Computed values

BaCaZn2 in Pmc21 | DFT-r2SCAN | E_f: -0.19 eV/atom
Sr2Bi2MnO6 in Imm2, orthorhombic | DFT-r2SCAN | E_f: -2.07 eV/atom
VBO3 in Pnma | DFT-PBE | E_f: -2.28 eV/atom
Ir3SbS4 in C2, monoclinic | r2SCAN+rVV10 | E_f: -0.46 eV/atom